First-principles data

Q: What does HSE06 on r2SCAN geometries give for V interstitial at the 90° Shockley partial dislocation in Si (space group Fd-3m, cubic) (Burgers vector 1/6⟨112⟩, line along ⟨110⟩, glide plane (111), core structure: glide set, with the double-period reconstruction, one defect per 15.4 Å of line) (remark: the same calculation in r2SCAN missed its lab check)?
A: The binding energy to the dislocation (positive = attractive) at a Fermi level 0.09 eV above the VBM is 0.26 eV and the binding energy to the dislocation (positive = attractive) at a Fermi level 0.97 eV above the VBM is 0.43 eV.

Task: estimate the PBEsol on rescaled r2SCAN geometries result for the V_Rh–C complex in RhSi (space group Pnma, orthorhombic) (C coordination: 4 Si + 1 Rh, off-lattice host Si) (remark: not checked against measurements).
Answer: Eb of interstitial C to the vacancy (no ZPE, Eb > 0 for attraction) 1.77 eV and vacancy trap binding energy for the carbon interstitial (attraction positive, r2SCAN ZPVE included) 1.77 eV

Task: estimate the transition-state theory on r2SCAN+rVV10 result for the reaction B-O + H2S → B-SH + H-O of one molecule with one B-O bond in borophosphosilicate glass with three B and two P to 14 Si (modelled as Si28B6P4O75) (at one 1.36 Å bond picked as typical, with the attacked B bonded to 3 O, and the leaving O to 1 B and 1 Si at an angle of 137° to the bond) (remark: not checked against measurements; the glass is a bond-switching model; the attacked bond doesn't fully break; no tunnelling or back reaction).
Answer: log10 of the frequency factor in s⁻¹ at 900 °C, zero-point term included 13.0

Q: What does r2SCAN on PBEsol geometries give for interstitial niobium atom at the 1/2⟨111⟩ screw dislocation in Nb (space group Im-3m, cubic) (Burgers vector b = 1/2⟨111⟩, ξ = ⟨111⟩, linear defect density of 1 per 8.5 Å) (remark: this method missed its lab check in other metals; may not be converged with the cell's size)?
A: The dislocation binding energy Eb (Eb > 0 means attraction) is 0.38 eV.

Q: What does r2SCAN give for a Ga atom (bonded to 4 O; 2.66 Å from the defect) at interstitial H (charge -1; as a hydroxyl; nearest metals Ga at 2.5 Å, Zn at 2.6 Å, Ga at 2.7 Å, Zn at 2.7 Å and Zn at 2.7 Å) in amorphous ternary oxide containing gallium and zinc in a mole ratio of 1 to 2 (remark: not checked against measurements; a learned potential made the glass; metals trap two of the electrons, and in HSE06 such forms are almost never as stable as charge +1; without the cell's charged background, about 0.2 eV higher per unit of positive charge; with the core hole its sign may differ)?
A: The initial-state ΔBE(Ga 1s) vs. the Ga mean in the defect-free film is 0.33 eV and the initial-state chemical shift of the Ga 1s XPS binding energy from the same atom's defect-free value is -0.12 eV.

Q: What does LAK on r2SCAN geometries give for an O atom (bonded to 2 In and 2 Zn at 1.98 to 2.24 Å) in amorphous ternary oxide containing indium and zinc in a mole ratio of 1 to 2 (defect-free quenched configuration #6) (remark: such values missed their lab check; a learned potential made the glass)?
A: The ¹⁷O QCC (C_Q) is 2.23 MHz.

Q: What does r2SCAN give for aluminum diffusion via vacancies in OsAl (space group Pm-3m, cubic) (self-diffusion, μ limits set by elemental reference phases or by vacancy formation energy reaching zero, no competing compounds included) (remark: this method missed its lab check; diffusion in real samples may be far faster)?
A: The activation energy of diffusion with equilibrium vacancies, Os-rich is 6.17 eV and the activation energy of diffusion with equilibrium vacancies, Al-rich is 7.05 eV.

Q: What does LAK on r2SCAN geometries give for an O atom (bonded to 1 In, 1 Ga and 2 Zn; 3.72 Å from the defect) at interstitial H (charge -1; as a hydroxyl; nearest metals Zn at 2.6 Å, Zn at 2.7 Å, Ga at 2.7 Å, In at 2.8 Å and Ga at 2.9 Å) in amorphous mixed oxide of indium, gallium and zinc in the atomic proportions 1:3:2 (remark: such values missed their lab check; a learned potential made the glass; metals trap two of the electrons, and in HSE06 such forms are almost never as stable as charge +1)?
A: The ¹⁷O QCC (C_Q) is 4.10 MHz.

Q: What does PBEsol give for interphase-boundary diffusion of Si along coincidence-matched Mo(110)/β-Si3N4(0001) (surface cell ratio 15:2, misorientation 19.5°, ε1 = 3.6% and ε2 = 1.5% in Si3N4) (remark: the same calculation in r2SCAN missed its lab check; an idealized interface)?
A: The segregation energy relative to the most stable site in bulk Mo (negative = favourable) is -0.54 eV.

Task: estimate the r2SCAN+rVV10 result for the removal of one surface atom as Ta(g) on O/c-TaN(100) (cubic phase) with 5.2 O atoms nm⁻² adsorbed on the originally clean surface (simulation cell with a 0.77 nm² cross-section parallel to the surface) (remark: not checked against measurements; a rebuilt layer, which a real surface needn't reach; an upper bound; r2SCAN+rVV10's magnetism here may be an artefact; the starting surface has a lower form).
Answer: minimum removal energy over the sites sampled, any ligands coming from the surface 11.42 eV

Task: estimate the LDA + Kubo-Greenwood on PBEsol geometries result for randomly distributed Ru_Rh substitutional defects in Rh (space group Fm-3m, cubic) (concentration of 25.0 per 100 host sites, no thermal vibrations, isotropic average).
Answer: residual electrical resistivity 8.2 uOhm cm and concentration-normalised residual resistivity of the defects 0.33 μΩ cm per % of sites

Task: estimate the r2SCAN ΔSCF on r2SCAN+rVV10 geometries result for a Pt atom (bonded to 4 C, and to 2 O of the surface) of intact adsorbed Pt(MeCp)Me3 on amorphous InGaZnO4 bearing 6.9 OH groups per square nanometer (θ = 0.86 nm⁻²) (remark: not checked against measurements; one small patch, and a learned potential made the glass; the surface is metastable, as it has a lower form; partly dissociated, with a bond stretched by over 18%; a bond of the surface opens; less sure for a transition metal in a compound).
Answer: core-level Pt 4f7/2 binding-energy shift (relative to Pt bonded to 8 C in gaseous Pt(MeCp)Me3) -0.69 eV, initial-state part of the Pt 4f7/2 shift (relative to Pt bonded to 8 C in gaseous Pt(MeCp)Me3) 0.15 eV and final-state (screening) part of the Pt 4f7/2 shift (relative to Pt bonded to 8 C in gaseous Pt(MeCp)Me3) -0.84 eV

Q: What does PBEsol ΔSCF on r2SCAN geometries give for a fluorine dopant on an oxygen site adjacent to an aluminum dopant on a titanium site in antiferrodistortive SrTiO3 (charge 0, on the O site with 2 Ti at 1.96 Å and 4 Sr at 2.76 Å, atom: F with 1 Al at 1.95 Å, 1 Ti at 2.21 Å and 4 Sr at 2.71 to 2.84 Å, part of the defect) (remark: such values missed their lab check, which had only other elements)?
A: The F 1s core-level binding energy shift relative to substitutional F on the O site in charge state +1 is 0.17 eV.

Q: What does LAK on r2SCAN geometries give for a Ga atom (neighbours O at 1.84, 1.85 and 1.85 Å; nearest metal Ga at 3.06 Å; 1.69 Å from the defect) with the most spin in its sphere at an O vacancy with one H 4.3 Å away (charge 0; as H on metal; the missing O was bonded to 3 Ga; the metals nearest to the vacant site are Ga at 1.7 Å, Zn at 2.0 Å, In at 2.1 Å, Ga at 3.1 Å and Zn at 3.4 Å) in amorphous mixed oxide of indium, gallium and zinc in the atomic proportions 1:4:1 (remark: a learned potential made the glass; this form is never the stable one in HSE06)?
A: The local s spin magnetization inside the PAW sphere is 0.095 electrons, the p-orbital spin population in the atom's PAW sphere is 0.105 electrons and the d-orbital spin population in the atom's PAW sphere is 0.006 electrons.

Q: What does r2SCAN give for Zr at the coincidence interface of Cu(111) with C-terminated 3C-SiC(-1-1-1) (substituting on the most open Cu site, one solute atom per 0.72 nm², matched at 13:9 surface cells, rotated by 13.9°, SiC strained by -1.4% and -1.4%) (remark: not checked against measurements; an idealized interface, with no sites tried inside the SiC)?
A: The ΔE_seg (bulk Cu substitutional reference, negative = exothermic segregation) is -0.12 eV.

Q: What does HSE06 give for ZrO2 in the polar orthorhombic Pca2_1 structure with N substituted on 3.12% and Cl on 3.12% of the anion sites (cell and ions relaxed to zero stress, Zr32O60N2Cl2 cell, single-domain state, 1 along the long axis, 3 along P measured from the fluorite phase) (remark: not checked against measurements)?
A: The e33 is -1.42 C/m², the e31 is -2.21 C/m², the e32 is -1.94 C/m², the e15 is -0.40 C/m² and the e24 is 0.54 C/m².